At the r²SCAN+rVV10 level, the reaction NH2(g) + H* → NH3(g) (abstraction by a radical) at a surface C atom on H-covered diamond(001)-2×1 (1.01 nm² cell) (remark: this method missed its lab check on barriers) shows an activation energy from the adsorbed state of 0.17 eV, an energy of the transition state above the separated reactants of 0.01 eV, an activation energy of the reverse reaction starting from the adsorbed products of 0.48 eV and an effective energy barrier including the desorption step (largest climb from any state to any later state) of 0.24 eV.
At the r²SCAN+rVV10 level, the reaction O-SiH2(NEt2)* + OH → O-SiH2(NEtCHMe)* + H2O (hydrogen abstraction by a radical; following O-H* + SiH2(NEt2)2 → O-SiH2(NEt2)* + HNEt2; the grafted Si is bonded to one O of the surface) on α-cristobalite SiO2(101) surface with 4.9 single silanol groups/nm² (calculated in a cell of 1.63 square nanometers) (remark: not checked against measurements; no saddle was found) shows an activation barrier from the start of the path of 0.00 eV and an overall E_a (max. rise from any state to a later state, incl. desorption) of 0.25 eV.
According to RPBE//r²SCAN+rVV10, the reaction SiH3CH3(g) → SiH2CH3* + H* (dissociative adsorption) at the two atoms of one dimer (bare Si and bare Si) on otherwise H-covered 2×1 surface of 3C-SiC(001) (cell cross-section 1.52 nm² parallel to the surface) (remark: r2SCAN+rVV10 missed its lab check on barriers) has an activation energy from the adsorbed state of 0.26 eV, an energy of the transition state above the separated reactants of 0.25 eV and a reverse reaction barrier of 2.45 eV.
According to RPBE//r²SCAN+rVV10, the reaction H2(g) + C2H5* → H* + C2H6(g) (exchange with a surface group; the molecule's H atom bonds to the surface group's C atom, and the rest of the molecule stays on the surface) at a surface Ga atom on otherwise adsorbate-free GaN(11-20) surface (H bonded to a neighbouring N, A = 1.14 nm² per cell) (remark: not checked against measurements) has an activation energy from the adsorbed state of 1.20 eV, an energy of the transition state above the separated reactants of 1.26 eV, an activation energy of the reverse reaction starting from the adsorbed products of 1.19 eV and an effective energy barrier including the desorption step (largest climb from any state to any later state) of 1.26 eV.
According to r²SCAN+rVV10, the reaction Cl* + H* → HCl(g) (recombinative desorption) at facing atoms of two dimer rows (Ge-Cl and Ge-H) on otherwise H-covered Ge(001)-2×1 (2.56 nm² cell) (remark: this method missed its lab check on barriers; a spin crossing wasn't calculated; a state with two lone dangling bonds may have a lower, spin-polarized form; no saddle was found) has a reaction barrier of 2.39 eV.
At the rev-vdW-DF2//r²SCAN+rVV10 level, the reaction GeH3CH3(g) → GeH2CH3* + H* (dissociative adsorption) at neighbouring atoms of two dimers in one row (bare Si and bare Si) on clean Si(001)-(2×1) surface (cell cross-section 2.36 nm² parallel to the surface) (remark: r2SCAN+rVV10 missed its lab check on barriers) shows an activation energy from the adsorbed state of 0.45 eV.
At the ωB97M-V//r²SCAN+rVV10 level, the reaction AsH2C(CH3)3(g) → AsHC(CH3)3* + H* (dissociative adsorption; AsHC(CH3)3 goes to the Ga atom and H to the As atom) at two bonded surface atoms (bare Ga and bare As) on clean GaAs(110) (1.35 nm² cell) (remark: r2SCAN+rVV10 missed its lab check on barriers) shows an activation energy from the adsorbed state of 1.56 eV, an energy of the transition state above the separated reactants of 0.51 eV and a reverse reaction barrier of 1.37 eV.
According to ωB97M-V//r²SCAN+rVV10, the ligand transfer F* + SiHCl(CH3)2 → Cl* + SiHF(CH3)2, which hands Cl to a top Li atom (originally bonded to 5 F) on LiF(100) (1.18 nm² cell) (remark: r2SCAN+rVV10 missed its lab check on barriers; the saddle covers only part of the step) has an activation energy from the adsorbed state of 0.97 eV, a ΔE_TS (relative to the separated reactants) of 0.60 eV and an E_a,rev (from the adsorbed products) of 0.14 eV.
According to RPBE//r²SCAN+rVV10, the etch step (*N)3Si(NH2) + HF(g) + HF(g) → (*N)2SiF(NH2) + *NH + HF(g) (HF breaking the Si-N back bond, with a second HF as the proton's relay) on amorphous Si3N4 with 4.3 NH2 and 4.3 NH per nm² (initial Si site coordination: 4 N at 1.73/1.73/1.79/1.79 Å, A_cell = 1.16 nm²) (remark: r2SCAN+rVV10 missed its lab check on barriers; a higher saddle may lie on the way; its edge-sharing tetrahedra may be unusually reactive; one patch of a glass that a learned potential made; one site of one small amorphous model; the saddle may be that of another motion; the surface is metastable, as it has a lower form) has an activation energy from the adsorbed state of 0.96 eV, a ΔE_TS (relative to the separated reactants) of -0.18 eV and an E_a,rev (from the adsorbed products) of 1.76 eV.
According to RPBE//r²SCAN+rVV10, the ligand transfer F* + Ga(NMe2)3 → NMe2* + GaF(NMe2)2, which hands NMe2 to a top Al atom (originally bonded to 3 O and 3 F) on F-terminated α-Al2O3(0001) (15.3 F/nm²) (simulation cell with a 1.37 nm² cross-section parallel to the surface) (remark: r2SCAN+rVV10 missed its lab check on barriers; a surface atom is also pulled from its site; no saddle was found; the product has a lower form) has an activation energy from the adsorbed state of 1.35 eV and an overall activation barrier including product desorption (maximum energy increase from any state to a subsequent one) of 1.85 eV.
According to r²SCAN+rVV10, the reaction SiH3(g) + Cl* → SiH3Cl(g) (abstraction by a radical) at a surface Sn atom next to Ge on Ge(001)-(2×1)-Cl surface (cell cross-section 2.56 nm² parallel to the surface) (remark: this method missed its lab check on barriers; no saddle was found) has an activation energy from the start of the reaction path of 0.00 eV and an effective energy barrier including the desorption step (largest climb from any state to any later state) of 0.29 eV.
At the HSE06-D3(BJ)//r²SCAN+rVV10 level, the ligand transfer F* + SiBr4 → Br* + SiFBr3, which hands Br to a top Al atom (originally bonded to 6 F) on alpha-AlF3 (01-12), 6-fold coordinated site (simulation cell with a 1.92 nm² cross-section parallel to the surface) (remark: r2SCAN+rVV10 missed its lab check on barriers; the saddle may be that of another motion) shows an activation barrier from an intermediate of 0.30 eV, a ΔE_TS (relative to the separated reactants) of -0.39 eV and an E_a,rev (from the adsorbed products) of 0.38 eV.